Calculated properties

| Formula | Symmetry | System | Method | Result | observed |
|---|---|---|---|---|---|
| hexagonal VIrNi | #194 | - | GGA-PBEsol | elastic stiffness c33 588.3 GPa; elastic stiffness c44 85.77 GPa; VRH Poisson's ratio 0.317; aggregate compressional wave velocity V_P 5.749 km/s; polycrystalline shear wave velocity 2.974 km/s; elastic Debye temperature θ_D 428.6 K | - |
| hexagonal LaCdSi | #194 | - | GGA-PBEsol | elastic stiffness c33 81.22 GPa; elastic stiffness c44 52.48 GPa; VRH Poisson's ratio 0.241; aggregate compressional wave velocity V_P 4.599 km/s; polycrystalline shear wave velocity 2.688 km/s; elastic Debye temperature θ_D 307.4 K | - |
| Be2PbSiP4 | I-4 | - | GGA-PBEsol | elastic stiffness c33 132.2 GPa; elastic stiffness c44 64.20 GPa; VRH Poisson's ratio 0.237; aggregate compressional wave velocity V_P 5.971 km/s; polycrystalline shear wave velocity 3.507 km/s; elastic Debye temperature θ_D 438.8 K | - |
| Nb5WC3N3 | P3m1 | - | GGA-PBEsol | elastic stiffness c33 673.9 GPa; elastic stiffness c44 158.6 GPa; VRH Poisson's ratio 0.262; aggregate compressional wave velocity V_P 7.884 km/s; polycrystalline shear wave velocity 4.480 km/s; elastic Debye temperature θ_D 676.0 K | - |
| tetragonal Ti3ZnCo2 | #123 | - | GGA-PBEsol | elastic stiffness c33 195.4 GPa; elastic stiffness c44 61.62 GPa; VRH Poisson's ratio 0.364; aggregate compressional wave velocity V_P 5.855 km/s; polycrystalline shear wave velocity 2.706 km/s; elastic Debye temperature θ_D 382.4 K | - |
| tetragonal Li2GaScO4 | #82 | - | HSEsol | elastic stiffness c33 140.7 GPa; elastic stiffness c44 57.75 GPa; VRH Poisson's ratio 0.322 | - |
| tetragonal LiNi2P2 | #139 | - | GGA-PBEsol | elastic stiffness c33 260.9 GPa; elastic stiffness c44 44.05 GPa; VRH Poisson's ratio 0.344; aggregate compressional wave velocity V_P 6.333 km/s; polycrystalline shear wave velocity 3.085 km/s; elastic Debye temperature θ_D 443.0 K | - |
| tetragonal YAgZnAl2 | #107 | - | GGA-PBEsol | elastic stiffness c33 130.7 GPa; elastic stiffness c44 51.10 GPa; unscreened plasma energy averaged over polarisation directions 5.301 eV; unscreened plasma energy in the basal plane 5.427 eV; c-axis Drude plasma frequency 5.038 eV; orientationally averaged ρλ figure of merit 13.04 10⁻¹⁶ Ω m² | - |
| trigonal Mo3STe5 | #156 | - | rVV10 | elastic stiffness c33 43.62 GPa; elastic stiffness c44 7.59 GPa; VRH Poisson's ratio 0.280 | - |
| hexagonal Zr3Ti3Sn2P | #189 | - | GGA-PBEsol | elastic stiffness c33 185.8 GPa; elastic stiffness c44 96.67 GPa; VRH Poisson's ratio 0.263; aggregate compressional wave velocity V_P 5.860 km/s; polycrystalline shear wave velocity 3.322 km/s; elastic Debye temperature θ_D 413.6 K | - |
| rhombohedral caesium hexachloroantimonate | #148 | - | DFT-LDA | elastic stiffness c33 44.18 GPa; elastic stiffness c44 6.45 GPa; VRH Poisson's ratio 0.297; aggregate compressional wave velocity V_P 2.969 km/s; polycrystalline shear wave velocity 1.594 km/s; elastic Debye temperature θ_D 177.4 K | - |
| LiCaScF6 | P3 | - | r2SCAN meta-GGA | elastic stiffness c33 149.1 GPa; elastic stiffness c44 62.46 GPa; VRH Poisson's ratio 0.296; aggregate compressional wave velocity V_P 6.605 km/s; polycrystalline shear wave velocity 3.557 km/s; elastic Debye temperature θ_D 539.1 K | - |
| tetragonal HfCuSn | #129 | - | GGA-PBEsol | elastic stiffness c33 169.9 GPa; elastic stiffness c44 36.78 GPa; unscreened plasma energy averaged over polarisation directions 4.379 eV; unscreened plasma energy in the basal plane 4.504 eV; c-axis Drude plasma frequency 4.118 eV; orientationally averaged ρλ figure of merit 15.53 10⁻¹⁶ Ω m² | - |
| rhombohedral RuCu4 | #166 | - | GGA-PBEsol | elastic stiffness c33 324.3 GPa; elastic stiffness c44 67.02 GPa; VRH Poisson's ratio 0.343; aggregate compressional wave velocity V_P 5.392 km/s; polycrystalline shear wave velocity 2.638 km/s; elastic Debye temperature θ_D 386.3 K | - |
| Ti4AlC2S | P-6m2 | - | GGA-PBEsol | elastic stiffness c33 309.1 GPa; elastic stiffness c44 139.2 GPa; VRH Poisson's ratio 0.181; aggregate compressional wave velocity V_P 8.755 km/s; polycrystalline shear wave velocity 5.462 km/s; elastic Debye temperature θ_D 764.3 K | - |
| tetragonal ZrOTe | #129 | - | GGA-PBEsol | elastic stiffness c33 36.52 GPa; elastic stiffness c44 17.45 GPa; VRH Poisson's ratio 0.218 | - |
| trigonal AgCaScF6 | #143 | - | HSE06 hybrid DFT | elastic stiffness c33 154.4 GPa; elastic stiffness c44 44.52 GPa; VRH Poisson's ratio 0.329; aggregate compressional wave velocity V_P 5.539 km/s; polycrystalline shear wave velocity 2.796 km/s; elastic Debye temperature θ_D 408.6 K | - |
| tetragonal SrAuCuGe2 | #119 | - | HSE06 hybrid DFT | elastic stiffness c33 142.5 GPa; elastic stiffness c44 44.58 GPa; VRH Poisson's ratio 0.271; aggregate compressional wave velocity V_P 4.036 km/s; polycrystalline shear wave velocity 2.261 km/s; elastic Debye temperature θ_D 275.4 K | - |
| otavite (cadmium(II) carbonate) | #167 | at a pressure of 3 GPa | r2SCAN meta-GGA | elastic stiffness c33 115.9 GPa; elastic stiffness c44 41.20 GPa; VRH Poisson's ratio 0.359; aggregate compressional wave velocity V_P 5.811 km/s; polycrystalline shear wave velocity 2.727 km/s; elastic Debye temperature θ_D 407.7 K | - |
| FrNa2TaO4 | I-42m | - | GGA-PBEsol | elastic stiffness c33 53.16 GPa; elastic stiffness c44 13.89 GPa; VRH Poisson's ratio 0.309; aggregate compressional wave velocity V_P 3.315 km/s; polycrystalline shear wave velocity 1.744 km/s; elastic Debye temperature θ_D 220.4 K | - |
| tetragonal LuTi2InC | #123 | - | SOGGA | elastic stiffness c33 286.3 GPa; elastic stiffness c44 77.26 GPa; VRH Poisson's ratio 0.207; aggregate compressional wave velocity V_P 5.747 km/s; polycrystalline shear wave velocity 3.493 km/s; elastic Debye temperature θ_D 450.2 K | - |
| tetragonal PtNiSi | #129 | - | GGA-PBEsol | elastic stiffness c33 403.0 GPa; elastic stiffness c44 68.95 GPa; unscreened plasma energy averaged over polarisation directions 3.616 eV; unscreened plasma energy in the basal plane 3.794 eV; c-axis Drude plasma frequency 3.232 eV; orientationally averaged ρλ figure of merit 29.17 10⁻¹⁶ Ω m² | - |
| tetragonal Hf4RuCo | #97 | - | HSE06 hybrid DFT | elastic stiffness c33 258.8 GPa; elastic stiffness c44 35.59 GPa; VRH Poisson's ratio 0.365 | - |
| tetragonal anhydrous calcium sulfate | #141 | - | GGA-PBEsol | elastic stiffness c33 221.7 GPa; elastic stiffness c44 42.92 GPa; VRH Poisson's ratio 0.308; aggregate compressional wave velocity V_P 6.365 km/s; polycrystalline shear wave velocity 3.351 km/s; elastic Debye temperature θ_D 483.3 K | CaSO4 (anhydrite, Cmcm): Poisson's ratio 0.28, longitudinal speed of sound 6.01 km/s (isotropic polycrystal average), transverse speed of sound 3.13 km/s (isotropic polycrystal average) |
| trigonal TaTiN2 | #150 | - | GGA-PBEsol | elastic stiffness c33 622.7 GPa; elastic stiffness c44 153.5 GPa; VRH Poisson's ratio 0.271; aggregate compressional wave velocity V_P 7.088 km/s; polycrystalline shear wave velocity 3.972 km/s; elastic Debye temperature θ_D 596.5 K | - |
| rhombohedral Mo3N2 | #167 | - | GGA-PBEsol | elastic stiffness c33 532.3 GPa; elastic stiffness c44 151.0 GPa; VRH Poisson's ratio 0.298; aggregate compressional wave velocity V_P 7.650 km/s; polycrystalline shear wave velocity 4.105 km/s; elastic Debye temperature θ_D 611.3 K | - |
| MgSc4Zr | P4/mmm | - | GGA-PBEsol | elastic stiffness c33 78.07 GPa; elastic stiffness c44 51.62 GPa; unscreened plasma energy averaged over polarisation directions 3.006 eV; unscreened plasma energy in the basal plane 3.348 eV; c-axis Drude plasma frequency 2.165 eV; orientationally averaged ρλ figure of merit 15.31 10⁻¹⁶ Ω m² | - |
| tetragonal Hf5Pd | #123 | - | HSE06 hybrid DFT | elastic stiffness c33 162.4 GPa; elastic stiffness c44 73.67 GPa; VRH Poisson's ratio 0.279; aggregate compressional wave velocity V_P 3.884 km/s; polycrystalline shear wave velocity 2.149 km/s; elastic Debye temperature θ_D 257.3 K | - |
| tetragonal Ti4TaAg3Al2 | #99 | - | GGA-PBEsol | elastic stiffness c33 182.8 GPa; elastic stiffness c44 91.75 GPa; VRH Poisson's ratio 0.322; aggregate compressional wave velocity V_P 5.179 km/s; polycrystalline shear wave velocity 2.656 km/s; elastic Debye temperature θ_D 350.2 K | - |
| trigonal Y3PdHg2 | #164 | - | GGA-PBEsol | elastic stiffness c33 136.7 GPa; elastic stiffness c44 27.83 GPa; VRH Poisson's ratio 0.332; aggregate compressional wave velocity V_P 3.668 km/s; polycrystalline shear wave velocity 1.841 km/s; elastic Debye temperature θ_D 215.3 K | - |
| tetragonal Sr2CaInC | #123 | - | HSE12s | elastic stiffness c33 75.62 GPa; elastic stiffness c44 12.54 GPa; VRH Poisson's ratio 0.302; aggregate compressional wave velocity V_P 3.804 km/s; polycrystalline shear wave velocity 2.025 km/s; elastic Debye temperature θ_D 214.6 K | - |
| tetragonal Cs2ZnCl2Br2 | #139 | - | DFT-LDA | elastic stiffness c33 46.53 GPa; elastic stiffness c44 2.27 GPa; VRH Poisson's ratio 0.362; aggregate compressional wave velocity V_P 2.806 km/s; polycrystalline shear wave velocity 1.305 km/s; elastic Debye temperature θ_D 141.0 K | - |